Simulation summary

Formula	Space group	Theory	Density of states N(E) averaged over approximately EF ± 0.2 eV [states/eV per atom]
orthorhombic IrSi2	Pnnm, No. 58	optB88-vdW	0.351